Calculated properties

According to DFT-PBEsol, the band of the symmetric C-H stretch of CH3 bonded to Hf (one mode per cell) at the reacting site after the step O-H* + Hf(MeCp)2Me(OMe) → O-Hf(MeCp)2Me* + MeOH on (101) surface of α-cristobalite SiO2 with 4.9 Q³ silanols/nm² (A_cell = 1.6 nm²) (remark: not checked against measurements; the product may have lower forms) has a per-cell infrared absorption intensity for light polarized normal to the surface of 3.8 km/mol.